Calculated properties

| Compound | Space group | System | Method | Remark | Result | experimental value |
|---|---|---|---|---|---|---|
| TlGeS3 | P-31m | - | vdW-DF3-opt2 | - | formation energy -0.28 eV per atom | - |
| Fe2TeSeS2 | Pm | +3% (100) biaxial strain | HSE06 | - | calculated band gap 0.57 eV | - |
| indium monosulfide | Pm-3m | - | LDA | - | density of states within about 0.2 eV of the Fermi level 0.246 states/eV per atom; mean Fermi velocity 10.72 10⁵ m/s | - |
| HfMoTiO9 | P4mm | lattice fixed to that of TiMoIrO9 | r2SCAN | - | net magnetic moment 0.33 μB per atom | - |
| SiSSe | Ima2 | - | r²SCAN+D3(BJ) | - | lattice constant a 5.662 Å; lattice constant b 9.834 Å; lattice constant c 5.697 Å; density 2.913 g/cm³; mean distance to the nearest neighbour 2.183 Å | SiSSe (phase not stated): density 2.67 g/cm³ (orthorhombic, shock-synthesised, X-ray density) |
| Pd4Fe | I4/m | spin spiral, turn angle 120° | LDA | - | net magnetic moment 0.00 μB per atom | - |
| Tl3RbCs2I6 | C2/m | - | r2SCAN | doubtful | hole mass (harmonic mean over directions) 2.723 m_e | - |
| TaNa2CsSe3O | Cm | 1 GPa | r2SCAN | - | volume 27.6 Å³ per atom | - |
| Rh3Fe | P63/mmc | lattice fixed to that of NbRh3 | PBEsol | - | density of states within about 0.2 eV of the Fermi level 1.445 states/eV per atom; spin polarisation near the Fermi level 34.53 %; largest spin moment on one atom 3.050 μB | - |
| AgGaSe2 | Ama2 | - | LDA | doubtful: it includes the strain energy of another functional's geometry | formation energy -0.29 eV per atom | AgGaSe2 (I-42d): formation enthalpy -239.4 kJ/mol (298 K, EMF) |
| SnCr7 | I4/mmm | - | PBEsol | doubtful | density 8.051 g/cm³; mean distance to the nearest neighbour 2.481 Å; lattice constant a 4.085 Å; lattice constant c 11.93 Å; mean distance from the Sn site to its 14 nearest neighbours 2.743 Å | - |
| Cd5Pb3S8 | P3m1 | - | HSE06 | - | calculated band gap 1.93 eV | - |